When a Cr-on-vanadium substitution in tetragonal scheelite BiO$_{4}$V (1/4 substitution) is calculated with r²SCAN0, the total spin magnetic moment of the cell is 1 Bohr magnetons and the max. atomic spin moment m$_{s}$ is 0.874 Bohr magnetons.